r2SCAN run on scheelite LaNbO4, biaxial ε∥ = -0.8%, (001) plane finished: strain energy = 1.439 meV per atom, mean in-plane stress σ∥ (positive = tensile) = -2.064 GPa
PBEsol run on Na2Cd2SSe2 (C2/m, no. 12) finished: average electron effective mass = 0.17 m0
HSE06 run on Be3Zn3S4Te2 (P3m1, no. 156) finished: average electron effective mass = 0.24 m0
PBEsol run on PdAu5 (Cmmm, no. 65) finished: frequency of the lowest Γ-point optical mode (negative values denote imaginary frequencies) = 75.02 cm^-1
PBEsol run on Ga2SbB2P5 (Cm, no. 8) (remark: without LO-TO splitting) finished: highest phonon wavenumber at q = 0 (without LO–TO splitting) = 742 cm^-1
MACE-MPA-0+D3(BJ) (machine-learned potential) run on half-Heusler ZrRhBi, biaxial ε∥ = +2%, (001) plane finished: atomic volume = 22 A^3/atom
PBEsol run on CoAuBi3 (P21/m, no. 11) finished: frequency of the lowest Γ-point optical mode (negative values denote imaginary frequencies) = 32.77 cm^-1
MACE-MPA-0 (machine-learned potential) run on Sc2CoRu2Ir (C2/m, no. 12) finished: formation energy from the elements = -0.5 eV atom⁻¹
r²SCAN+rVV10 run on In5AsSb4 (I-4) finished: atomic volume = 33 A^3/atom
PBEsol run on Cs3FBr2 (P-3m1) finished: atomic volume = 39 A^3/atom
PBEsol run on Cs2Rb2I3Br (Cm, no. 8) finished: longitudinal wave velocity of the polycrystalline aggregate = 2.132 km/s, polycrystalline shear wave velocity = 1.132 km/s, elastic Debye temperature θD = 102.5 K
PET-OMat-S (machine-learned potential) run on Sn4AsI5 (C2/m, no. 12) finished: formation energy from the elements = -0.5 eV atom⁻¹